Task: estimate the r2SCAN ΔSCF on r2SCAN+rVV10 geometries result for a surface Hf atom (bonded to 5 O and H; 0.8 Å below the adsorbate-free surface's top heavy atom; one of 2 alike) beside reacted trisilylamine (split into H8NSi3 (on Hf and O) and H (on Hf)) on bare monoclinic HfO2(001) (coverage 0.95 per nm²) (remark: its lab check passed, but had no case like this; the surface is metastable, as it has a lower form; its calibration, in a metal, may not carry over; other products may be lower; less sure for a transition metal in a compound).
Answer: Hf 4f7/2 BE (vs. E_vac of the adsorbate-free surface, one-point calibration to experiment) 22.12 eV